Calculated properties

Q: What does HSE06 give for Cs2CaPuCl6 (space group Fm-3m)?
A: The theoretical minimum direct energy gap is 1.55 eV.

Task: estimate the r2SCAN result for YRh2Ge (space group P63/mmc).
Answer: optical reflectivity R at 450 nm 53 %, optical reflectivity R at 550 nm 60 %, optical reflectivity R at 633 nm 63 % and optical reflectivity R at 650 nm 64 %